First-principles data

Crystal	System	Functional	Result
acetic acid adsorbed on Si(111), with one CH3 on each top Si atom	intact molecule, surface coverage 0.87 nm^-2	r²SCAN+rVV10	shortest nonbonded distance from adsorbate H to surface C 2.63 Å; largest change in C-O bond length on adsorption -0.003 Å; largest change in O-H bond length on adsorption 0.002 Å; largest change in C-H bond length on adsorption 0.001 Å
Zr(NMe2)4 adsorbed on a free sheet of graphene	intact molecule, surface coverage 0.77 nm^-2	r²SCAN+rVV10	shortest nonbonded distance from adsorbate H to surface C 2.81 Å; largest change in Zr-N bond length on adsorption 0.016 Å